formula; system; theory; remark; result
amorphous InGaZnO4 generated with a cooling rate of 3 K/ps; "O atom (neighbours Ga at 1.81 Å (which has 4 O), Zn at 1.89 Å (3 O), Zn at 1.97 Å (4 O); 2.97 Å from the defect) at an O vacancy holding one H (charge +1; as H on metal; the missing O was bonded to 2 Ga and 2 Zn; nearest metals Zn at 1.6 Å, Zn at 2.2 Å, Ga at 2.3 Å, Ga at 2.6 Å and Ga at 3.5 Å)"; HSE06 on r2SCAN geometries; "such values missed their lab check; a learned potential made the glass"; "¹⁷O quadrupolar coupling constant C_Q 5.04 MHz; quadrupolar asymmetry parameter ηQ 0.31"
amorphous In-Ga oxide (In:Ga = 2:1); "O atom (bonded to 3 In; 3.86 Å from the defect) at interstitial H (charge -1; as a hydroxyl; nearest metals Ga at 2.4 Å, In at 2.5 Å, Ga at 2.6 Å, In at 2.6 Å and In at 2.7 Å)"; HSE06 on r2SCAN geometries; "such values missed their lab check; a learned potential made the glass; metals trap two of the electrons, and in HSE06 such forms are almost never as stable as charge +1"; ¹⁷O quadrupolar coupling constant C_Q -2.20 MHz
amorphous 1:1:4 indium-gallium-zinc oxide; "O atom (bonded to 1 Ga and 2 Zn; 2.98 Å from the defect) at an O vacancy (charge +2; the missing O was bonded to 1 Ga and 3 Zn; nearest metals Zn at 1.8 Å, Zn at 2.3 Å, Zn at 2.3 Å, Ga at 2.3 Å and Ga at 3.2 Å)"; HSE06 on r2SCAN geometries; "such values missed their lab check; a learned potential made the glass; includes a lasting rearrangement of the glass"; ¹⁷O quadrupolar coupling constant C_Q 4.53 MHz
amorphous Ga2O3; "O atom (bonded to 3 Ga; 3.93 Å from the defect) at interstitial H (charge +1; as a hydroxyl; nearest metals Ga at 2.3 Å, Ga at 2.4 Å, Ga at 2.4 Å, Ga at 2.8 Å and Ga at 3.0 Å)"; LAK on r2SCAN geometries; "such values missed their lab check; a learned potential made the glass"; ¹⁷O quadrupolar coupling constant C_Q 6.41 MHz
amorphous In-Ga-Zn oxide (In:Ga:Zn = 4:2:3); "O atom (bonded to 1 In and 2 Ga; 3.39 Å from the defect) at an O vacancy holding one H (charge +1; as H on metal; the missing O was bonded to 2 In and 2 Ga; nearest metals Ga at 1.8 Å, Ga at 2.1 Å, In at 2.5 Å, In at 2.5 Å and Zn at 3.2 Å)"; r2SCAN; "such values missed their lab check; a learned potential made the glass"; "¹⁷O quadrupolar coupling constant C_Q 5.55 MHz; quadrupolar asymmetry parameter ηQ 0.20"
amorphous 3:1:2 indium-gallium-zinc oxide; "O atom (bonded to 1 In, 1 Ga and 1 Zn; 2.00 Å from the defect) at interstitial H (charge -1; as a hydroxyl; nearest metals Zn at 2.5 Å, Ga at 2.9 Å, In at 2.9 Å, Ga at 2.9 Å and In at 3.0 Å)"; LAK on r2SCAN geometries; "such values missed their lab check; a learned potential made the glass; it may ionize in a larger cell; metals trap two of the electrons, and in HSE06 such forms are almost never as stable as charge +1"; ¹⁷O quadrupolar coupling constant C_Q -4.09 MHz
amorphous gallium-zinc oxide (2:1 Ga:Zn); "O atom (bonded to 2 Ga and 1 Zn; 3.67 Å from the defect) at interstitial H (charge +1; as a hydroxyl; nearest metals Ga at 2.4 Å, Zn at 2.5 Å, Ga at 2.7 Å, Ga at 2.8 Å and Zn at 2.8 Å)"; HSE06 on r2SCAN geometries; "such values missed their lab check; a learned potential made the glass; the sign means little, as η is near 1"; ¹⁷O quadrupolar coupling constant C_Q 5.59 MHz
amorphous In-Ga-Zn oxide (In:Ga:Zn = 2:2:1); O atom (bonded to 2 In and 1 Zn at 1.93 to 2.08 Å), defect-free, quenched sample 2; r2SCAN with semicore states; "such values missed their lab check; a learned potential made the glass"; ¹⁷O quadrupolar coupling constant C_Q 6.16 MHz
amorphous Ga-Zn oxide (Ga:Zn = 1:2); "O atom (bonded to 1 Ga and 3 Zn; 3.08 Å from the defect) at interstitial H (charge -1; as H on metal; nearest metals Zn at 1.6 Å, Zn at 1.8 Å, Zn at 2.8 Å, Zn at 3.2 Å and Ga at 3.3 Å)"; HSE06 on r2SCAN geometries; "such values missed their lab check; a learned potential made the glass; usually not the lowest form at this charge; includes a lasting rearrangement of the glass"; ¹⁷O quadrupolar coupling constant C_Q -3.27 MHz
amorphous In-Ga-Zn oxide (In:Ga:Zn = 5:1:6); "O atom (bonded to 2 In, 1 Ga and 1 Zn; 3.06 Å from the defect) at an O vacancy holding one H (charge +1; as H on metal; the missing O was bonded to 3 In; nearest metals In at 2.1 Å, In at 2.3 Å, In at 2.6 Å, In at 2.9 Å and In at 3.3 Å)"; HSE06 on r2SCAN geometries; "such values missed their lab check; a learned potential made the glass"; ¹⁷O quadrupolar coupling constant C_Q -1.25 MHz
amorphous 1:2:1 indium-gallium-zinc oxide; "O atom (bonded to 2 Ga and 1 Zn; 3.87 Å from the defect) at interstitial H (charge -1; as a hydroxyl; nearest metals In at 2.6 Å, Ga at 2.6 Å, In at 2.6 Å, Ga at 2.9 Å and Ga at 3.3 Å)"; LAK on r2SCAN geometries; "such values missed their lab check; a learned potential made the glass; metals trap two of the electrons, and in HSE06 such forms are almost never as stable as charge +1; includes a lasting rearrangement of the glass; the sign means little, as η is near 1"; ¹⁷O quadrupolar coupling constant C_Q 3.71 MHz
amorphous 1:3:2 indium-gallium-zinc oxide; O atom (bonded to 1 In and 2 Zn at 1.94 to 2.10 Å), defect-free, quenched sample 1; LAK on r2SCAN geometries; "such values missed their lab check; a learned potential made the glass"; ¹⁷O quadrupolar coupling constant C_Q 2.83 MHz
amorphous indium-zinc oxide (1:1 In:Zn); "O atom (bonded to 2 In and 2 Zn; 2.64 Å from the defect) at an O vacancy holding two H (charge 0; as two H on metals; the missing O was bonded to 3 In and 1 Zn; nearest metals Zn at 1.9 Å, In at 2.1 Å, In at 2.2 Å, In at 2.7 Å and Zn at 3.2 Å)"; r2SCAN; "such values missed their lab check; a learned potential made the glass"; "¹⁷O quadrupolar coupling constant C_Q 1.99 MHz; quadrupolar asymmetry parameter ηQ 0.31"
amorphous 1:1:2 indium-gallium-zinc oxide; "O atom (bonded to 2 In, 1 Ga and 1 Zn; 2.32 Å from the defect) at interstitial H (charge -1; as a hydroxyl; nearest metals Ga at 2.3 Å, Zn at 2.4 Å, Zn at 2.5 Å, Zn at 2.5 Å and In at 3.1 Å)"; HSE06 on r2SCAN geometries; "such values missed their lab check; a learned potential made the glass; it may ionize in a larger cell; metals trap two of the electrons, and in HSE06 such forms are almost never as stable as charge +1"; ¹⁷O quadrupolar coupling constant C_Q -3.73 MHz
In2O3 (amorphous); "O atom (bonded to 3 In; 2.10 Å from the defect) at an O vacancy (charge +2; the missing O was bonded to 3 In; nearest metals In at 2.2 Å, In at 2.4 Å, In at 2.6 Å, In at 3.2 Å and In at 3.6 Å)"; HSE06 on r2SCAN geometries; "such values missed their lab check; a learned potential made the glass"; ¹⁷O quadrupolar coupling constant C_Q -4.45 MHz
amorphous gallium-zinc oxide (1:1 Ga:Zn); O atom (bonded to 2 Ga and 1 Zn at 1.85 to 2.05 Å), defect-free, quenched sample 2; r2SCAN with semicore states; "such values missed their lab check; a learned potential made the glass"; ¹⁷O quadrupolar coupling constant C_Q 5.50 MHz
amorphous indium-gallium oxide (3:1 In:Ga); "O atom (bonded to 3 In; 3.06 Å from the defect) at interstitial H (charge -1; as H on metal; nearest metals In at 1.8 Å, In at 1.9 Å, Ga at 2.8 Å, Ga at 3.0 Å and Ga at 3.7 Å)"; LAK on r2SCAN geometries; "such values missed their lab check; a learned potential made the glass; usually not the lowest form at this charge"; ¹⁷O quadrupolar coupling constant C_Q 4.78 MHz
amorphous 10:1:1 indium-gallium-zinc oxide; "O atom (bonded to 4 In; 2.90 Å from the defect) at an O vacancy holding one H (charge +1; as H on metal; the missing O was bonded to 4 In; nearest metals In at 2.2 Å, In at 2.2 Å, In at 2.3 Å, In at 2.3 Å and In at 3.4 Å)"; LAK on r2SCAN geometries; "such values missed their lab check; a learned potential made the glass"; ¹⁷O quadrupolar coupling constant C_Q 1.84 MHz
amorphous 5:1:3 indium-gallium-zinc oxide; "O atom (bonded to 4 In; 2.85 Å from the defect) at an O vacancy (charge +2; the missing O was bonded to 2 In and 1 Zn; nearest metals Zn at 2.0 Å, In at 2.4 Å, In at 2.5 Å, In at 3.4 Å and In at 3.5 Å)"; HSE06 on r2SCAN geometries; "such values missed their lab check; a learned potential made the glass"; ¹⁷O quadrupolar coupling constant C_Q -2.95 MHz
amorphous 2:3:1 indium-gallium-zinc oxide; "O atom (neighbours Ga at 1.83 Å (which has 4 O), Ga at 1.94 Å (5 O), Zn at 2.25 Å (5 O), In at 2.38 Å (6 O); 2.39 Å from the defect) at an O vacancy (charge +2; the missing O was bonded to 2 Ga and 1 Zn; nearest metals Zn at 1.6 Å, Ga at 2.4 Å, Ga at 2.7 Å, Zn at 3.5 Å and Ga at 3.5 Å)"; LAK on r2SCAN geometries; "such values missed their lab check; a learned potential made the glass"; "¹⁷O quadrupolar coupling constant C_Q -2.94 MHz; quadrupolar asymmetry parameter ηQ 0.79"
amorphous In-Ga-Zn oxide (In:Ga:Zn = 3:2:1); O atom (bonded to 1 In, 1 Ga and 1 Zn at 1.86 to 2.13 Å), defect-free, quenched sample 1; r2SCAN; "such values missed their lab check; a learned potential made the glass"; "¹⁷O quadrupolar coupling constant C_Q 5.07 MHz; quadrupolar asymmetry parameter ηQ 0.15"
amorphous indium-zinc oxide (2:1 In:Zn); "O atom (bonded to 3 In; 3.11 Å from the defect) at interstitial H (charge -1; as H on metal; nearest metals In at 1.9 Å, In at 2.1 Å, In at 3.6 Å, In at 3.7 Å and In at 3.8 Å)"; LAK on r2SCAN geometries; "such values missed their lab check; a learned potential made the glass; usually not the lowest form at this charge"; ¹⁷O quadrupolar coupling constant C_Q 4.28 MHz
amorphous 2:1:1 indium-gallium-zinc oxide; O atom (bonded to 2 In and 1 Ga at 1.91 to 2.14 Å), defect-free, quenched sample 3; r2SCAN with semicore states; "such values missed their lab check; a learned potential made the glass"; ¹⁷O quadrupolar coupling constant C_Q 6.22 MHz